Q: What does DFT-r2SCAN give for orthorhombic Th6Cd7 [Pbam]?
A: The CIELAB lightness L* is 88, the CIE a* is -1, the colour coordinate b* is 0.00 and the CIELAB chroma C* is 1.

Task: estimate the DFT-r2SCAN result for hexagonal LaZrAu2Ga2 [P-6m2].
Answer: CIELAB lightness L* 76, CIE a* -3, colour coordinate b* 2 and CIELAB chroma C* 4

Task: estimate the DFT-r2SCAN result for cubic ErTl [Pm-3m].
Answer: CIELAB lightness L* 84, CIE a* -1, colour coordinate b* -2 and CIELAB chroma C* 2

Q: What does DFT-r2SCAN give for orthorhombic La2Cu5Al5 [Pmmm]?
A: The CIELAB lightness L* is 81, the CIE a* is 0.00, the colour coordinate b* is 0.00 and the CIELAB chroma C* is 1.